Task: estimate the PET-OMat-S (machine-learned potential) result for substitutional Fe on the Ir site (Fe_Ir) (13-fold site) in Ti2Ir6B in P4/mmm, No. 123 (sublattice concentration 1/24).
Answer: energy of substitution 0.62 eV

Task: estimate the GGA-PBEsol result for a neutral missing Ir atom (v_Ir) in Sc2IrAl in Fm-3m, No. 225 (32 atoms per supercell, pure elements as reference).
Answer: formation enthalpy 2.85 eV

Task: estimate the GGA-PBEsol result for the MnFeB2 (010) surface in Amm2, No. 38 (film thickness 7.2 Å).
Answer: theoretical band gap 0.00 eV

Task: estimate the GGA-PBEsol result for MgV4GaC2 in P-6m2, No. 187.
Answer: cell volume per atom 12.3 Å^3/atom

Q: What does r2SCAN+rVV10 give for a neutral O vacancy (site 2 of 4) in FeAsO4 in P-1 (36-atom cell)?
A: The total magnetic moment per cell is 0.000 μB and the max. atomic spin moment ms is 3.954 μB.

Task: estimate the PBEsol+DMFT result for MnFe2CuTe4 in P-42m, No. 111 (remark: not the ground state).
Answer: maximum dynamically screened moment of a d shell in the paramagnetic state 3.037 μB and largest instantaneous d-shell magnetic moment 3.334 μB

Q: What does MVS give for Mn2CoPd8 in C2/m, No. 12?
A: The density of states within about 0.4 eV of the Fermi energy is 0.720 states/eV per atom, the spin polarization around the Fermi energy is -38.75 % and the max. atomic spin moment ms is 4.116 μB.

Task: estimate the SevenNet-0 (machine-learned potential) result for Au substituting for Pd (next to 3 Al and 8 Mg) in Mg4Pd2GaAl in P-6m2 (1 in 8).
Answer: energy of substitution 0.36 eV

Task: estimate the mBEEF result for V substituting for Zr in MgZrF6 in Fm-3m (1 in 4) (remark: doubtful: it includes the strain energy of another functional's geometry).
Answer: energy of substitution 5.29 eV

Task: estimate the HSE06 result for the VRu4Ge3 (100) surface in I4/mmm, No. 139 (film thickness 8.4 Å) (remark: doubtful: it includes the strain energy of another functional's geometry).
Answer: surface energy 1.79 J m-2

Task: estimate the HSE06 result for the Pb6Se5Te (10-10) surface in P-3m1, No. 164 (film thickness 11.3 Å).
Answer: theoretical lowest direct bandgap 1.231 eV

Q: What does LDA give for the Ga2AlAs3 (010) surface in Cc, No. 9 (film thickness 6.9 Å)?
A: The CBM depth below vacuum is 4.09 eV.

Task: estimate the LDA result for Sc2Hf2Ir3 in R-3m.
Answer: density of states within about 0.4 eV of the Fermi energy 0.414 states/eV per atom

Task: estimate the r²SCAN result for substitutional Zn on the Al site (Zn_Al) in Sc6Al2CN in I4/mmm, No. 139 (sublattice concentration 1/6).
Answer: energy of substitution 0.57 eV

Task: estimate the HISS result for the (11-20) surface of Y2NiZnO6 in R-3 (8.1 Å film).
Answer: theoretical band gap 2.49 eV

Q: What does GGA-PBEsol give for Mg3La2Zn3 in R3m, No. 160?
A: The bulk modulus is 53 GPa.